DFT results

r²SCAN run on ScMgSn [P4/nmm], 119Sn Mössbauer spectrum finished: isomer shift (IS) at the Sn site relative to CaSnO3 or SnO2 = 1.84 mm/s, nuclear quadrupole splitting of Sn = -0.78 mm/s, EFG tensor eigenvalue Vzz for Sn = 9.40 ×10²¹ V/m², Sn quadrupolar asymmetry parameter ηQ = 0.00
HSE run on Tl3Mn2SnCl9 [P-3m1, no. 164] finished: theoretical band gap = 3.6 eV